Calculated properties

- C1 Ge2 Ta4 (Pbam, orthorhombic): DFT-r2SCAN optical reflectivity R at 450 nm 47 %, optical reflectivity R at 550 nm 49 %, optical reflectivity R at 633 nm 51 %, optical reflectivity R at 650 nm 51 %
- Cu1 Ge1 Te4 (C2/m, monoclinic): r²SCAN+rVV10 optical reflectivity R at 450 nm 67 %, optical reflectivity R at 550 nm 81 %, optical reflectivity R at 633 nm 85 %, optical reflectivity R at 650 nm 85 %
- ordered Rb0.5Na0.5In2 (P6/mmm, hexagonal): DFT-r2SCAN optical reflectivity R at 450 nm 63 %, optical reflectivity R at 550 nm 64 %, optical reflectivity R at 633 nm 61 %, optical reflectivity R at 650 nm 59 %
- La2Ir4SnGe3 (P-4m2): DFT-r2SCAN optical reflectivity R at 450 nm 42 %, optical reflectivity R at 550 nm 49 %, optical reflectivity R at 633 nm 49 %, optical reflectivity R at 650 nm 50 %
- Cu2 Mg4 Y1 (Cmmm, orthorhombic): DFT-r2SCAN optical reflectivity R at 450 nm 64 %, optical reflectivity R at 550 nm 68 %, optical reflectivity R at 633 nm 70 %, optical reflectivity R at 650 nm 71 %
- PtAu15 (P-6m2): DFT-r2SCAN optical reflectivity R at 450 nm 51 %, optical reflectivity R at 550 nm 57 %, optical reflectivity R at 633 nm 68 %, optical reflectivity R at 650 nm 72 %
- N3 Y2 Zr1 (I4/mmm, tetragonal): DFT-r2SCAN optical reflectivity R at 450 nm 19 %, optical reflectivity R at 550 nm 7 %, optical reflectivity R at 633 nm 10 %, optical reflectivity R at 650 nm 27 %
- Cl1 La2 Tc2 (P6_3/mmc, hexagonal): r²SCAN+rVV10 optical reflectivity R at 450 nm 42 %, optical reflectivity R at 550 nm 45 %, optical reflectivity R at 633 nm 44 %, optical reflectivity R at 650 nm 47 %
- Ta4CoZn (P4/mcc): DFT-r2SCAN optical reflectivity R at 450 nm 51 %, optical reflectivity R at 550 nm 56 %, optical reflectivity R at 633 nm 58 %, optical reflectivity R at 650 nm 59 %
- Ba2 Si3 (Cmcm, orthorhombic): DFT-r2SCAN optical reflectivity R at 450 nm 41 %, optical reflectivity R at 550 nm 31 %, optical reflectivity R at 633 nm 28 %, optical reflectivity R at 650 nm 29 %
- Ag1 K3 Te4 (Immm, orthorhombic): r²SCAN+rVV10 optical reflectivity R at 450 nm 25 %, optical reflectivity R at 550 nm 33 %, optical reflectivity R at 633 nm 47 %, optical reflectivity R at 650 nm 47 %
- Al3 La2 Pd4 Sn1 (P-4m2, tetragonal): DFT-r2SCAN optical reflectivity R at 450 nm 46 %, optical reflectivity R at 550 nm 60 %, optical reflectivity R at 633 nm 67 %, optical reflectivity R at 650 nm 67 %
- C3 Zn1 Zr4 (P6_3/mmc, hexagonal): DFT-r2SCAN optical reflectivity R at 450 nm 43 %, optical reflectivity R at 550 nm 40 %, optical reflectivity R at 633 nm 36 %, optical reflectivity R at 650 nm 37 %
- Cr1 Pt1 Ru1 W1 (Pmmm, orthorhombic): DFT-r2SCAN optical reflectivity R at 450 nm 60 %, optical reflectivity R at 550 nm 63 %, optical reflectivity R at 633 nm 65 %, optical reflectivity R at 650 nm 65 %
- In1 S2 Y4 (Cmcm, orthorhombic): r²SCAN+rVV10 optical reflectivity R at 450 nm 39 %, optical reflectivity R at 550 nm 46 %, optical reflectivity R at 633 nm 44 %, optical reflectivity R at 650 nm 44 %
- In1 Ni6 Zr1 (P4/mmm, tetragonal): DFT-r2SCAN optical reflectivity R at 450 nm 51 %, optical reflectivity R at 550 nm 61 %, optical reflectivity R at 633 nm 70 %, optical reflectivity R at 650 nm 70 %